DFT results

Task: estimate the HSE result for a zinc-for-silicon substitution (Zn_Si) in beta-Si₃N₄ (space group P6₃/m) (charge -1, spin 1/2, about Cs symmetry, nucleus: Zn with 4 N at 1.91 to 1.99 Å, part of the defect, 1.99 Å from the atom with the most spin).
Answer: eQV_zz/h (⁶⁷Zn) 16.1 MHz, η 0.09, net spin within the atom's Voronoi cell 0.007 electrons, l = 0 projected spin population in the atom's PAW sphere -0.003 electrons, p-projected spin magnetization within the atom's PAW sphere -0.007 electrons and atomic d spin population ρ_d (PAW sphere) 0.017 electrons

Task: estimate the r²SCAN with HSE06 band edges result for a chromium-for-barium substitution (Cr_Ba) in tetragonal BaTiO₃ (remark: the perfect host is probably unstable at 0 K; less sure for a partly filled d or f shell; the host's gap is unsure; this method missed its lab check).
Answer: (4+/3+) charge transition level above the VBM 0.54 eV, (4+/3+) charge transition level below the CBM 2.77 eV, (3+/+) charge transition level above the VBM 1.66 eV, (3+/+) charge transition level below the CBM 1.65 eV, (+/0) charge transition level above the VBM 2.40 eV and (+/0) charge transition level below the CBM 0.91 eV

Task: estimate the HSE result for an O atom (bonded to 2 Si at 1.64 to 1.65 Å with an angle of 133°; 2.6 Å into the amorphous SiO2 from the Si/SiO2 interface at the channel's upper face) in a stack of HfO2/SiO2 on Si(001) (model 2) (remark: one small model of the interface).
Answer: oxygen partial atomic charge (IAO scheme, ground state) -0.92 e

Task: estimate the RPBE//rev-vdW-DF2 result for the reaction H2* → 2 H* on Ni/Si-terminated NiSi(111) precovered with 2.6 Si per nm² (1.16 nm² cell) (remark: not checked against measurements).
Answer: reaction energy E_rxn, non-interacting separate adsorbates -0.59 eV

Task: estimate the r²SCAN+rVV10 result for the etch step (*Si)SiH2(OH) + H(g) → *Si• + SiH3(OH)(g) (H• breaking the last Si-Si back bond) on Si(111):H (1 H per top Si) (1.15 nm² cell) (remark: not checked against measurements; a state may be no true minimum).
Answer: final-state energy relative to the separated reactants (products still adsorbed) -1.18 eV and desorption energy E_des of the volatile product 0.23 eV

Task: estimate the rev-vdW-DF2//r²SCAN+rVV10 result for the reaction EtOH → OEt* + H* (by O-H scission, opening one of the surface's Si-O bonds; EtOH = ethanol) on amorphous SiO₂ with 4.1 OH/nm² (1.45 nm² cell) (remark: r2SCAN+rVV10 missed its lab check on barriers; a lower path may exist; one patch of a glass that a learned potential made; the slab has a lower form).
Answer: E_TS − E_IS, with the adsorbed state as initial state (IS) 1.39 eV and apparent activation energy relative to the separated reactants 0.42 eV

Task: estimate the harmonic transition-state theory on RPBE//rev-vdW-DF2 result for the dissociation of adsorbed RuH(PF₃)₄ into adsorbed RuH(PF₃)₃ and adsorbed PF₃ on the Ru/Si-terminated (110) surface of CsCl-type RuSi (remark: no saddle was found on the path).
Answer: log10 k_f(200 °C) in s⁻¹ 10.8, log10 k_f(300 °C) in s⁻¹ 11.3, log10 k_f(400 °C) in s⁻¹ 11.7 and log10(k_rev/s⁻¹) at 300 °C, per site at unit coverages -9.2

Q: What does HSE06 on r²SCAN+rVV10 geometries give for layered hexagonal (held flat) Al0.67Sc0.33N with Gd on 4.17% of the cation sites (stress-free, one quasi-random Al30Sc16Gd2N48 cell) (remark: not checked against measurements; 4f levels left out)?
A: The VBM relative to wurtzite, aligned at the anions is 1.27 eV and the CBO with respect to the wurtzite phase (anion-aligned, positive if higher than in wurtzite) is -0.71 eV.